thermal ALD of Cu on Cu(111) from Cu(hfac)2, then O3, then H2, doses: 10 Pa for 2 s then 100 Pa for 10 s then 100 Pa for 10 s, with 5 s purges, hfac: hexafluoroacetylacetonate / a mean-field microkinetic model on r²SCAN+rVV10//rev-vdW-DF2 (worse than guessing on published processes) (remark: this model missed its lab check; the precursor already loosens a ligand as it lands; the model has no sink for the precursor's carbon, so any that stays limits growth; saturation is unsure, as dense layers rebuild the surface; no growth of Cu, with solid C favoured; that may be false, as this functional puts deposition too far uphill) / net Cu atom uptake per ALD cycle at 100 °C 0.00 atoms/nm²